{"formula": "W3Al", "sg": "P4/mmm", "case": "(103) surface", "xc": "r2SCAN meta-GGA", "electron work function [eV]": 4.45}
{"formula": "SrTi₂N₃(0 1 0)", "sg": "Immm", "xc": "DFT (PBEsol)", "electron work function [eV]": 2.70}
{"formula": "iron germanide(1 1 0)", "sg": "P4/mmm", "xc": "r2SCAN meta-GGA", "electron work function [eV]": 4.34}
{"formula": "MgIr₂Al(1 0 2)", "sg": "P4/mmm", "xc": "r2SCAN meta-GGA", "electron work function [eV]": 4.69}
{"formula": "BaTaN₂(0 0 1)", "sg": "P4/nmm", "xc": "r2SCAN+rVV10", "electron work function [eV]": 3.14}
{"formula": "Ti2TaPbC2", "sg": "P63/mmc", "case": "(0001) surface", "xc": "r2SCAN meta-GGA", "electron work function [eV]": 4.63}
{"formula": "LaNi₂In₂(3 1 0)", "sg": "C2/m", "case": "no spin", "xc": "DFT (PBEsol)", "electron work function [eV]": 3.83}
{"formula": "hexagonal-diamond Ge", "sg": "P63/mmc", "case": "(10-10) surface", "xc": "r2SCAN meta-GGA", "electron work function [eV]": 4.58, "experiment": "Ge (Fd-3m): work function 4.58 eV"}
{"formula": "ScNi₄Si(1 0 1)", "sg": "Cccm", "case": "no spin", "xc": "r2SCAN meta-GGA", "electron work function [eV]": 4.45}
{"formula": "LaPd₅Hg₂(0 0 1)", "sg": "I4/mmm", "xc": "r2SCAN meta-GGA", "electron work function [eV]": 4.54}
{"formula": "YHf2WRe5", "sg": "C2221", "case": "(310) surface", "xc": "r2SCAN meta-GGA", "electron work function [eV]": 3.71}
{"formula": "Mo₂AlB₂(0 0 1)", "sg": "Pmmn", "xc": "r2SCAN meta-GGA", "electron work function [eV]": 3.34}
{"formula": "Sm₄Re₃Al₅(1 0 0)", "sg": "C222₁", "xc": "DFT (PBEsol)", "electron work function [eV]": 4.04}
{"formula": "MoGa₂(1 3 1)", "sg": "Cmcm", "xc": "r2SCAN meta-GGA", "electron work function [eV]": 4.42}
{"formula": "Sr₃LaO₄(1 1 1)", "sg": "P4/mmm", "xc": "r2SCAN+rVV10", "electron work function [eV]": 2.76}
{"formula": "Mg₂VB₄(0001)", "sg": "R-3m", "xc": "r2SCAN meta-GGA", "electron work function [eV]": 4.40}
{"formula": "Sc2TiC2", "sg": "P-3m1", "case": "(01-13) surface", "xc": "r2SCAN meta-GGA", "electron work function [eV]": 3.36}
{"formula": "Ti₃Si₂N₆(0001)", "sg": "R-3m", "xc": "r2SCAN meta-GGA", "electron work function [eV]": 5.11}
{"formula": "HfTi₂N₃(1 5 0)", "sg": "Immm", "xc": "r2SCAN meta-GGA", "electron work function [eV]": 2.59}
{"formula": "Pd2CuAg", "sg": "P4/mmm", "case": "(110) surface", "xc": "r2SCAN+rVV10", "electron work function [eV]": 4.94}
{"formula": "OsSbAs(1 1 0)", "sg": "Pmn2₁", "xc": "r2SCAN+rVV10", "electron work function [eV]": 4.90}
{"formula": "Y3AlN", "sg": "Pm-3m", "case": "(211) surface", "xc": "r2SCAN meta-GGA", "electron work function [eV]": 2.87}
{"formula": "ScTaGe(2 1 0)", "sg": "Pnma", "xc": "r2SCAN meta-GGA", "electron work function [eV]": 4.22}
{"formula": "Ti3W2Si3O", "sg": "P63/mcm", "case": "(10-12) surface", "xc": "r2SCAN meta-GGA", "electron work function [eV]": 4.46}